{"formula": "MgO", "sg": "Pm-3m", "xc": "r2SCAN", "magnetic moment per atom [μB/atom]": 0.00}
{"formula": "Sr2CuSi", "sg": "P21/m", "xc": "r2SCAN", "remark": "the magnetic order is undecided", "magnetic moment per atom [μB/atom]": 0.10}
{"formula": "CaMgAg", "sg": "Pnma", "xc": "r2SCAN", "magnetic moment per atom [μB/atom]": 0.00}
{"formula": "Gd5Au2Te", "sg": "I4/mcm", "xc": "r2SCAN", "magnetic moment per atom [μB/atom]": 4.98}
{"formula": "Ni4Rh", "sg": "I4/mmm", "xc": "r2SCAN", "magnetic moment per atom [μB/atom]": 0.79}
{"formula": "Y2MnCrO6", "sg": "P21/c", "xc": "r2SCAN", "magnetic moment per atom [μB/atom]": 0.00}
{"formula": "CuCd2GaTe4", "sg": "I-4", "xc": "HSE06", "magnetic moment per atom [μB/atom]": 0.00}
{"formula": "MoPt2-type VPt2", "xc": "r2SCAN", "magnetic moment per atom [μB/atom]": 0.00}
{"formula": "Hf3GaC", "sg": "Cmcm", "xc": "r2SCAN", "magnetic moment per atom [μB/atom]": 0.00}
{"formula": "Fe6GeB2", "sg": "C2/m", "xc": "r2SCAN", "magnetic moment per atom [μB/atom]": 1.59}
{"formula": "SrBeF4", "sg": "P21/c", "xc": "r²SCAN+rVV10", "magnetic moment per atom [μB/atom]": 0.00}
{"formula": "Sm2Mn2Fe15", "sg": "R-3m", "xc": "r2SCAN", "remark": "4f moments left out", "magnetic moment per atom [μB/atom]": 2.36}
{"formula": "pyrite-type ZnSe2", "sg": "Pa-3", "xc": "r2SCAN", "magnetic moment per atom [μB/atom]": 0.00}
{"formula": "HfV2O6", "sg": "Pbcn", "xc": "HSE06", "remark": "the magnetic order is undecided", "magnetic moment per atom [μB/atom]": 0.22}
{"formula": "B2 RhZn", "xc": "r2SCAN", "magnetic moment per atom [μB/atom]": 0.00}
{"formula": "Pt5Te4", "sg": "P21/c", "xc": "r²SCAN+rVV10", "magnetic moment per atom [μB/atom]": 0.00}
{"formula": "cubic CdS", "sg": "F-43m", "xc": "r2SCAN", "magnetic moment per atom [μB/atom]": 0.00}
{"formula": "double perovskite Ba2MnMoO6", "xc": "r²SCAN+U", "magnetic moment per atom [μB/atom]": 0.00}
{"formula": "Sr3MgSb2O9", "sg": "P-3m1", "xc": "r2SCAN", "magnetic moment per atom [μB/atom]": 0.00}
{"formula": "dhcp FeH", "observed": "FeH (ε' (double hcp), P63/mmc): saturation moment per atom = 1.1 μB (0 K, approximate, x about 1)", "xc": "r2SCAN", "magnetic moment per atom [μB/atom]": 1.29}
{"formula": "Au4In3Sn2Sb", "sg": "P3m1", "xc": "r²SCAN+rVV10", "magnetic moment per atom [μB/atom]": 0.00}
{"formula": "ZnBe3Te4", "sg": "I-42m", "xc": "r²SCAN+rVV10", "magnetic moment per atom [μB/atom]": 0.00}
{"formula": "Zr3Ni4Sb4", "sg": "I-42m", "xc": "PBEsol", "magnetic moment per atom [μB/atom]": 0.00}
{"formula": "Cu3SiO4", "sg": "I-42m", "xc": "r2SCAN", "remark": "the magnetic order is undecided", "magnetic moment per atom [μB/atom]": 0.12}